{"formula": "α-cristobalite SiO2(101) slab with single (Q3) silanols at a coverage of 4.9 nm⁻²", "case": "Xe atom (in FXe; bonded to F, and to O of the surface) of reacted XeF2 (split into FHOXe (with OH from the slab, with no bond to the surface) and F (on Si)), coverage 0.61 per nm²", "xc": "PBEsol ΔSCF on r²SCAN+rVV10 geometries", "remark": "not checked against measurements; other products may be lower; less sure, as electrons probably drifted into a level that the hole pulls down", "Xe 3d5/2 CLS relative to Xe coordinated to 2 F in an isolated XeF2 molecule [eV]": -1.51}
{"formula": "AlN(0001) with three NH2 and one NH3 per four outermost Al atoms, one on each", "case": "Xe atom (no bond to the surface) of reacted XeF2 (split into Xe (with no bond to the surface), F (with no bond to the surface) and F (on Al)), coverage 1.00 per nm²", "xc": "HSE06 ΔSCF on r²SCAN+rVV10 geometries", "remark": "not checked against measurements; the slab has an unscreened polarization field; other products may be lower", "Xe 3d5/2 CLS relative to Xe coordinated to 2 F in an isolated XeF2 molecule [eV]": -5.22}
{"formula": "Ir(111) (clean surface)", "case": "Xe atom (bonded to Ir of the surface) of reacted XeF2 (split into Xe (on Ir) and 2 × F (on Ir)), coverage 0.98 per nm²", "xc": "PBEsol ΔSCF on r²SCAN+rVV10 geometries", "remark": "not checked against measurements; other products may be lower", "EB(Xe 3d5/2) + Φ(adsorbate-free surface) − EB(Xe 3d5/2 of Xe bonded to 2 F in gas-phase XeF2) [eV]": -4.80}